Calculated properties

Crystal, System, Method, Remark, "Energy of the initial state relative to the neutral dangling bond alone, H2 in the gas and an electron at the conduction edge of Si [eV]"
dangling bond on a Si atom back-bonded to two Si atoms and one O atom near the HfO₂/SiO₂/Si(001) interface (model 2), "0.5 Å into the Si from interface 1, the upper (001) face of Si against SiO2, total charge -1, reaction: Si-H + H in a bond of the channel → bare Si + H2", HISS, one path at one site in one model; the bonds that change differ from those named; an end point may not be fully relaxed; the reactants have a lower arrangement; the same calculation in HSE06 missed its lab check, -0.13
Si(001)/SiO₂ system, "Si dangling bond (backed by three Si, a centre of the Pb family) near the interface, 0.9 Å into the Si from interface 1, total charge -1, reaction: Si-H + H in a bond of the channel → bare Si + H2", HSE06, one path at one site in one model; the bonds that change differ from those named; the reactants have a lower arrangement; this method missed its lab check, 0.07